First-principles data

Mg$_{4}$Ag$_{5}$AuInHg [P2/m]; r²SCAN+SOC (remark: doubtful: it includes the strain energy of another functional's geometry); formation energy referenced to the P2/m phases of Mg$_{4}$Ag$_{6}$InHg and Mg$_{4}$Au$_{6}$InHg: -3.083 meV per atom